Simulation summary

With rev-vdW-DF2, we obtain for CdAl2Te4 (I422) a DOS within ~0.2 eV of E<sub>F</sub> of 0.236 states/eV per atom.
With OFR2, we obtain for Co1 Fe1 Ni2 (P4/mmm, no. 123) ((001) in-plane biaxial strain of -2%) a cell volume per atom of 10 Å³ per atom.
Calculations on In1 Rh2 Zn1 (P4/mmm, no. 123) ((110) in-plane biaxial strain of +1%) with mBEEF yield a DOS within ~0.2 eV of E<sub>F</sub> of 0.309 states/eV per atom, a mean Fermi speed of 6.656 10⁵ m/s, a strain energy of 3.376 meV/atom and an average in-plane normal stress (+ tensile, − compressive) of 3.584 GPa.
Calculations on Al6 Ru1 Si2 (P-62m, no. 189) (lattice parameters set to RuGa<sub>2</sub>Al<sub>6</sub> values) with HSE06 yield a calculated energy band gap of 0.0 eV.
With r²SCAN, we obtain for MgBiS2Br (C2/m) a mean interatomic distance between bromine and its 2 nearest neighbouring atoms of 2.680 Å.
With vdW-DF-cx, we obtain for Ag1 Bi2 La1 (P4/nmm, no. 129) (remark: doubtful: it includes the strain energy of another functional's geometry) a formation enthalpy of -0.6 eV atom⁻¹.
Calculations on Se3 Te1 Zn4 (P3m1, no. 156) with TASK yield a conduction-band effective mass of 0.17 m_0.
With PBEsol, we obtain for Bi1 S1 Te1 Tl1 (R3m, no. 160) (lattice parameters set to KBiSTe values) a calculated minimum direct band gap of 0.468 eV.